Simulation summary

Task: estimate the DFT-r2SCAN result for the (010) surface of W2Mo2Co (space group Cm) (7.8 Å film).
Answer: calculated band gap E_g 0.00 eV

Task: estimate the DFT-HSE06 result for a (010) slab of Pt6Ge3Si (space group Amm2) (3.5 Å slab).
Answer: calculated band gap E_g 0.43 eV

Task: estimate the DFT-PBEsol result for a (010) slab of VRh5 (space group Cmmm) (16.9 Å slab).
Answer: calculated band gap E_g 0.00 eV

Task: estimate the HSE06+D3 result for a sheet of Mg2Al2Se5 (space group P-3m1) (2 layers).
Answer: calculated band gap E_g 2.25 eV

Q: What does DFT-r2SCAN give for a (110) slab of Nb5W4Mo (space group P4/mmm) (6.8 Å slab)?
A: The calculated band gap E_g is 0.00 eV.

Q: What does sX-LDA give for a (11-20) slab of Ba2AuO2I (space group R-3m) (6.5 Å slab)?
A: The calculated band gap E_g is 2.93 eV.

Q: What does HISS give for a (110) slab of Pb3Sn2S3Se2 (space group I4mm) (11.8 Å slab)?
A: The calculated band gap E_g is 1.92 eV.

Task: estimate the DFT-HSE06 result for a (110) slab of fluorite-type RaF2 (6.7 Å slab).
Answer: calculated band gap E_g 6.64 eV